Computed values

[DFT-LDA] Cr, (111) film, about 7 Å thick: density of electronic states g(E) within roughly 0.2 eV on either side of the Fermi level = 0.957 states/eV per atom
[r²SCAN] Bi2Pd (I4/mmm): density of electronic states g(E) within roughly 0.2 eV on either side of the Fermi level = 0.408 states/eV per atom, mean Fermi velocity ⟨vF⟩ = 8.787 10⁵ m/s
[GGA-PBEsol] (10-10)-oriented trigonal CrFeTe2 surface (P-3m1, No. 164), 10.4 Å thick film (remark: doubtful): density of electronic states g(E) within roughly 0.2 eV on either side of the Fermi level = 0.732 states/eV per atom, DOS spin polarization near EF = 26.89 %
[r²SCAN] (100)-oriented orthorhombic V2RhCoGe2 surface (Pmn21, No. 31), 7.4 Å thick film: density of electronic states g(E) within roughly 0.2 eV on either side of the Fermi level = 0.869 states/eV per atom